DFT results

amorphous oxide of Ga and Zn in the atomic ratio 1:2, Zn atom (bonded to 4 O; 3.35 Å from the defect) at an O vacancy (charge 0; the missing O was bonded to 1 Ga and 3 Zn; nearest metals Zn at 1.5 Å, Ga at 1.7 Å, Zn at 2.2 Å, Zn at 2.2 Å and Zn at 3.3 Å)
functional: LAK on r2SCAN geometries
remark: such values missed their lab check; a learned potential made the glass
zinc-67 quadrupolar coupling C_Q: -19.7 MHz